Simulation summary

Al3Sb2As (Cm)
functional: DFT-r2SCAN
average Sb-site bond length (4 nearest neighbors): 2.647 Å

monoclinic Al2AsGaInSb3 (Cm, No. 8)
functional: DFT-r2SCAN
average Sb-site bond length (4 nearest neighbors): 2.702 Å